First-principles data

potassium hyperoxide [Immm, orthorhombic] by r²SCAN => G 13 GPa, Young modulus 34 GPa
disodium ditungstate [Cmc2₁, orthorhombic] by r²SCAN => G 48 GPa, Young modulus 122 GPa
calcium thiocyanate [C2/c, monoclinic] by r²SCAN => G 19 GPa, Young modulus 47 GPa
Ti₆Ge₅ [Ibam, orthorhombic] by r²SCAN => G 93 GPa, Young modulus 227 GPa
MoNb₃O₆ [P1, triclinic] by r2SCAN+U => G 85 GPa, Young modulus 226 GPa
BiHf₂ [C2/m, monoclinic] by r2SCAN+D4 => G 55 GPa, Young modulus 140 GPa
Fe₅CrP₆O₂₄ [R3, rhombohedral] by r2SCAN+U => G 61 GPa, Young modulus 162 GPa
Cu2S [P43212] by r²SCAN => G 32 GPa, Young modulus 87 GPa
Ir₃Fe [P6̄m2, hexagonal] by r²SCAN => G 137 GPa, Young modulus 357 GPa
Nb₇TiLa₄Li₈O₂₈ [Pm, monoclinic] by r²SCAN => G 74 GPa, Young modulus 185 GPa
TiMnSb [P4/nmm] by r²SCAN => G 42 GPa, Young modulus 110 GPa
Ca₂H₃Cl [P3̄m1, trigonal] by r²SCAN => G 31 GPa, Young modulus 76 GPa
ReLaBa₂O₆ [Fm3̄m, cubic] by r²SCAN => G 42 GPa, Young modulus 115 GPa
In₈IrSc₂ [P4/mmm, tetragonal] by r²SCAN => G 29 GPa, Young modulus 77 GPa
scheelite-type BiLiF₄ by r²SCAN => G 27 GPa, Young modulus 72 GPa
SnBa₄S₅ [R3̄m, rhombohedral] by r2SCAN+rVV10 => G 26 GPa, Young modulus 66 GPa
Cu2GeTeSe2 [Imm2] by r²SCAN => G 29 GPa, Young modulus 75 GPa
FeAl2O4 [Fd-3m] by r²SCAN => G 84 GPa, Young modulus 222 GPa [measured: shear modulus 83.95 GPa (spinel, 298 K, Hill average from single-crystal constants, ultrasonic pulse)]
NaGeSbTe₃ [P3m1, trigonal] by r2SCAN+rVV10 => G 23 GPa, Young modulus 58 GPa
chromium monouranate [Pbcn, orthorhombic] by r2SCAN+U => G 73 GPa, Young modulus 195 GPa
Ca₂PH [R3̄m, rhombohedral] by r²SCAN => G 18 GPa, Young modulus 46 GPa
CuAu-ordered GaInP₂ [P4̄m2, tetragonal] by r²SCAN => G 43 GPa, Young modulus 110 GPa
RhLaGe₂ [Cmcm, orthorhombic] by r²SCAN => G 43 GPa, Young modulus 113 GPa
HgCu₂GeSe₂S₂ [C2, monoclinic] by r²SCAN => G 27 GPa, Young modulus 71 GPa
Ti₃ZnN₂ [P6₃/mmc, hexagonal] by r²SCAN => G 117 GPa, Young modulus 287 GPa
W₂Tb₂C₃ [C2/m, monoclinic] by r²SCAN => G 115 GPa, Young modulus 285 GPa
V₆CdCu₉K₂O₂₆ [Pm, monoclinic] by r2SCAN+U => G 21 GPa, Young modulus 59 GPa
SrBr₂·H₂O [Pnma, orthorhombic] by r2SCAN+rVV10 => G 15 GPa, Young modulus 40 GPa
AlMn₆ScGe₅ [P6̄m2, hexagonal] by r²SCAN => G 96 GPa, Young modulus 228 GPa
FeSr₂N₂ [P1̄, triclinic] by r²SCAN => G 33 GPa, Young modulus 87 GPa
Bi₅Sc₆Te [C2/m, monoclinic] by r²SCAN => G 38 GPa, Young modulus 95 GPa
Mg2GaSbO6 [R3] by r²SCAN => G 97 GPa, Young modulus 247 GPa